Calculated properties

Sr2YInSe5 (space group Cmc2_1), in the unit cell of Ba2YInSe5 | GGA-PBEsol | mean distance to the closest neighbouring atom: 2.800 Å | average of the 8 shortest interatomic distances from the Sr site: 3.336 Å
Sr4RhNbO8 (space group C2/m) | MACE-MPA-0 (machine-learned potential) | VRH shear modulus G: 59.34 GPa | Hill-averaged Young's modulus: 152.3 GPa
beta-Si3N4 (space group P63/m), -2.4% uniaxial strain along [1-100] | revTPSS | calculated bandgap: 4.27 eV [experiment: unstrained Si3N4 (amorphous): band gap 5.0 eV (approximate value)]
GeSi5N8 (space group I-4), +3% biaxial strain in the (100) plane | GGA-PBEsol | m_e*: 0.68 m_e
Ta3WC2 (space group P-3m1), P-3m1 chemical order, 25% hetero-pairs | GGA-PBE | calculated bandgap: 0.00 eV
CuPt-ordered GaAlAs2 (space group R3m) | HSE06@PBE | calculated bandgap: 1.61 eV
ordered GeS0.5Se0.5 (space group Amm2) | DFT-LDA | E_f: -0.25 eV atom⁻¹
TaVN2 (space group P-6) | r2SCAN meta-GGA | E_f: -1.23 eV atom⁻¹
Th3Al2 (space group P4/mbm) | PET-MAD-S 1.6 (machine-learned potential) | elastic stiffness coefficient c44: 43.49 GPa | polycrystalline Poisson's ratio ν (Hill average): 0.334 | longitudinal wave velocity of the polycrystalline aggregate: 3.065 km s⁻¹ | polycrystalline transverse sound velocity: 1.532 km s⁻¹ | Debye temperature from elastic wave velocities: 169.1 K
MgPb3O4 (space group I4mm) | rev-vdW-DF2 | E_f: -1.52 eV atom⁻¹
PdNi2 (space group Immm), nonmagnetic calculation | r2SCAN meta-GGA (remark: doubtful) | DOS within ~0.4 eV of E_F: 1.987 states/eV per atom
CoAgCu2 (space group C2/m) | GGA-PBE | net magnetization: 0.40 μ_B/atom
ordered NiGe0.5Si0.5 (space group P2_1), (001) in-plane biaxial strain of -0.8% | GGA-PBEsol | DOS within ~0.2 eV of E_F: 0.369 states/eV per atom | strain energy per atom: 0.711 meV per atom | ⟨σ_∥⟩ (tension positive): -1.147 GPa
VAu4 (space group I4/m), (110) in-plane biaxial strain of -1.2% | SevenNet-l3i5 (machine-learned potential) | volume: 17.3 Å³ per atom
ordered Sn0.5Ge0.5N (space group I-42d), 9 GPa | GGA-PBE | lattice parameter a: 5.574 Å | unit cell dimension c: 7.018 Å | mass density: 6.681 g/cm³ | mean distance to the closest neighbouring atom: 2.033 Å | minimum first-shell coordination distance d_min of Ge: 1.874 Å | d_max from Ge to its first coordination shell: 1.874 Å
TaW (space group P4/nmm) | LAK | volume: 17.6 Å³ per atom